First-principles data

Task: estimate the r²SCAN result for the recoil ejection of Mg from the surface of initially clean MgO(100) in which O is replaced by 2 Cl, 5.7 per square nanometre (Mg atom 1.42 Å below the topmost atom, with 6 Mg-Cl bonds to the surface, recoil along the outward surface normal, 1.41 nm² cell, 0 K).
Answer: mean Mg–Cl anchoring bond length, pre-kick 2.57 Å, Bader partial charge on the recoil magnesium atom before it is kicked 1.70 e and mean Bader charge ⟨q_Cl⟩ of its bonding partners before the recoil -0.85 e

Task: estimate the transition-state theory on r2SCAN+rVV10 result for the reaction O-H* + ZnEt2 → O-ZnEt* + C2H6 (first ligand exchange) on hydroxylated monoclinic ZrO2(001), with 7.5 bridging OH per nm² (1.07 nm² cell) (remark: this method missed its lab check on barriers).
Answer: base-10 log of the elementary-step rate constant, in s⁻¹, from the adsorbed initial state at 100 °C 6.5, base-10 log of the elementary-step rate constant, in s⁻¹, from the adsorbed initial state at 200 °C 7.8, base-10 log of the elementary-step rate constant, in s⁻¹, from the adsorbed initial state at 300 °C 8.6 and base-10 log of the elementary-step rate constant, in s⁻¹, from the adsorbed initial state at 400 °C 9.2